Calculations on ordered Mg0.25Cd0.5Hg0.25Te (I-42m) with DFT-r2SCAN yield a ΔHf of -0.6 eV per atom.